DFT results

Task: estimate the r2SCAN meta-GGA result for Ti4VZn5 intermetallic (Pmmm, #47).
Answer: Fermi-level density of states 0.50 per eV per atom

Q: What does r2SCAN meta-GGA give for SrIrInSn intermetallic (R3m, #160)?
A: The EFG Vzz (Ir) is 18.3 ×10²¹ V/m² and the EFG asymmetry parameter η at the Ir site is 0.00.

Task: estimate the r2SCAN+U result for RbCoAsO4 (R-3).
Answer: TN 7.2 K

Q: What does r2SCAN meta-GGA give for Ga5As3S3 (Pmm2, #25)?
A: The rms vibrational amplitude of S in the a direction at 298 K is 0.116 angstrom, the S rms displacement from equilibrium along b, ⟨u_b²⟩^(1/2), at 298 K is 0.098 angstrom and the S c-axis RMS displacement at 298 K is 0.103 angstrom.